Calculated properties

| crystal | system | method | remark | Bader charge on that N atom [e] |
|---|---|---|---|---|
| low-density amorphous InGaZnO4 (5.24 g/cm³) with one O atom replaced by N | q = 0, d(N–Ga) = 1.88 Å, d(N–In) = 2.17, 2.19 Å | DFT (r2SCAN) | a learned potential made the glass | -1.15 |